With r2SCAN+rVV10, we obtain for the reaction Si-N + NH3 → Si-NH2 + H-N of one molecule with one Si-N bond in a-SiN:H with 20 at.% H (Si$_{44}$N$_{62}$H$_{26}$ model) (one typical bond, r = 1.75 Å, θ(Si–N–Si) = 116°/125° to it, nearest neighbors of attacked Si: 4 N, of leaving N: 3 Si) (remark: not checked against measurements; the glass is a bond-switching model) an energy of the molecular precursor state relative to the gas-phase molecule plus the empty glass of -0.25 eV. With HSE06, we obtain for Ga on Zn's site next to interstitial O in InGaZnO4 (space group P2/m) (with its cations ordered, in its lowest form at each charge) (remark: not checked against measurements) a ΔE$_f$ (q = -1, E$_F$ = E$_{VBM}$) at a hydrostatic volume change ΔV/V$_0$ = -1.5% of 146 meV, a ΔE$_f$ (q = -1, E$_F$ = E$_{VBM}$) at a hydrostatic volume change ΔV/V$_0$ = +1.5% of -155 meV, a formation energy at -2% (001) biaxial strain relative to the unstrained crystal, charge state -1, Fermi level at the valence band maximum of 566 meV, a formation energy at +2% (001) biaxial strain relative to the unstrained crystal, charge state -1, Fermi level at the valence band maximum of -570 meV, a formation energy relative to the unstrained crystal at -1% strain under [100] uniaxial stress, charge -1, Fermi energy at the valence band edge of 81 meV and a formation energy relative to the unstrained crystal at +1% strain under [100] uniaxial stress, charge -1, Fermi energy at the valence band edge of -75 meV.